Calculated properties

SiOₓ glass (x = 1.5, simulated as Si44O66), reaction Si-O + H2 → Si-H + H-O of one molecule with one Si-O bond, at one 1.65 Å bond picked for a low product, with the attacked Si bonded to 2 O and 2 Si, and the leaving O to 2 Si at an angle of 153° to the bond, before the molecule comes | r2SCAN+rVV10 (remark: the glass is a bond-switching model) | q_Bader(attacked Si): 1.64 e | Bader charge on the leaving O atom: -1.64 e
4H-SiC in P63mc, Al on Si's site next to O on C's site, 4H polytype, charge 0, spin 1/2, on the hexagonal site of C and the quasi-cubic site of Si, about C1 symmetry, nucleus: Si with 4 C at 1.87 to 1.89 Å, 2.9 Å from the atom with the most spin, the 2nd highest in isotropic coupling's size of 3 such | r2SCAN on HSE06 geometries (remark: the isotropic part lacks core polarization) | isotropic hyperfine constant a(²⁹Si): -31.0 MHz | axial component b of the ²⁹Si hyperfine tensor (A∥ = a + 2b): -2.02 MHz
Hf (hafnium metal) in P6_3/mmc, hexagonal, decohesion between adjacent (11-20) planes, cut between atomic planes 1.60 Å apart | PBEsol on rescaled r2SCAN geometries (remark: not checked against measurements; may be of another magnetic state) | relaxed cleavage energy (sum over both faces, 1×1 cell): 4.06 J m⁻² | unrelaxed cleavage energy (total for both faces): 4.35 J m⁻² | ideal cleavage strength (rigid separation, estimated at the opening where the r2SCAN stress peaks): 20.0 GPa
gaseous CoH(chd), name: (1,3-cyclohexadiene)hydridocobalt | CCSD(T)//ωB97X-D3(BJ) (remark: not checked against measurements; spin-contaminated; a ground state's spin is unsure) | EA (adiabatic): 0.63 eV